Pb4S3Te [C2/m] was studied in HSE06 hybrid DFT, where its calculated band gap equals 0.99 eV.
NaMoAl2F6 [Fm-3m] (on the lattice of NaMoTl2F6) was studied in PBEsol+DMFT, where its calculated band gap equals 2.99 eV.
Pt2Au [P-3m1] was studied in r2SCAN meta-GGA, where its calculated band gap equals 0.00 eV.
Within RS-DDH+SOC, Ba6S5Te [C2/m] is found to have a calculated band gap of 3.19 eV.